First-principles data

* amorphous SiO<sub>2</sub> surface at a coverage of 4.1 OH per nm², C atom (in a molecule with no bond to the surface; bonded to 3 H and O) of intact adsorbed MeOH, coverage 0.69 per nm²: r2SCAN ΔSCF on r2SCAN+rVV10 geometries (remark: not checked against measurements; one small patch, and a learned potential made the glass; the surface is metastable, as it has a lower form) C 1s ΔBE vs. C bonded to 3 H and O in MeOH gas -0.31 eV, initial-state part of the C 1s shift (relative to C bonded to 3 H and O in gaseous MeOH) 0.59 eV, final-state (screening) part of the C 1s shift (relative to C bonded to 3 H and O in gaseous MeOH) -0.90 eV